DFT results

r2SCAN+rVV10 gives the reaction Si-H* + AlMe2(OiPr) → Si-AlMe(OiPr)* + CH4 (ligand exchange on a hydrogen-ended surface) on Si0.5Ge0.5 (100) (2x1, H termination, 1 H/dimer atom) (1.22 nm² surface cell) (remark: one random arrangement of the alloy) a TS distance between the H and C atoms that become bonded of 1.54 Å, a TS distance between the Al and Si atoms that become bonded of 2.68 Å, a TS bond length of the Si–H bond that is cleaved of 1.86 Å, a TS bond length of the Al–C bond that is cleaved of 2.09 Å and a lower bound on ν_imag at the transition state of 1153 cm^-1. DD-RSH-CAM gives Pd_Ga in α-GaN a PL band width W(300 K) for hole capture by the -1 state of 0.47 eV. r2SCAN+rVV10//rev-vdW-DF2 predicts that the reaction Ta(N(CH3)2)2(NH3)* → Ta(N(CH3)2)2* + NH3* on N-terminated ε-TaN(10-11) (remark: the same calculation in rev-vdW-DF2 missed its lab check) has an energy barrier for the surface reaction from the adsorbed initial state of 0.82 eV. optB88-vdW//rev-vdW-DF2 gives CH2C(CH2)CO* → CH2CCH2* + CO* on Ru(10-11) (remark: not checked against measurements) a reaction energy at infinite separation of the adsorbed species of -0.55 eV. r2SCAN-D4//ωB97X-D3(BJ) predicts that the gas-phase reaction e + MoCl(CO)5 → Mo(CO)5 + Cl⁺ + 2e (remark: not checked against measurements) has a thermochemical threshold at 0 K of 15.60 eV. binary-encounter-Bethe (BEB) theory on Hartree-Fock orbitals with an ωB97M-V threshold predicts that gaseous Si(OMe)2(OtBu) (name: (tert-butoxo)dimethoxosilicon) (remark: not checked against measurements) has a total electron-impact ionization cross section at 50 eV of 20.6 Å², a total electron-impact ionization cross section at 70 eV of 22.5 Å², a total electron-impact ionization cross section at 100 eV of 22.4 Å², a total electron-impact ionization cross section at 200 eV of 18.3 Å², a total electron-impact ionization cross section at 500 eV of 10.9 Å² and a total electron-impact ionization cross section at 1000 eV of 6.67 Å². HSE06 + Boltzmann transport with a constant relaxation time predicts that L12 Pd3Sn (r2SCAN-optimized geometry) (remark: the same calculation in r2SCAN missed its lab check on Hall coefficients for a constant mean free path) has an ordinary RH at 295 K (low-field limit, negative if electron-like) of 24.8 ×10⁻¹⁰ m³/C. r2SCAN+rVV10 gives TiCl4 adsorbed at the bare (110) facet of GaP (coverage 0.80 × 10¹⁴ cm⁻², molecular state) a net QTAIM charge of the adsorbate of -0.36 e and a ΔE_vac on adsorption of 0.32 eV.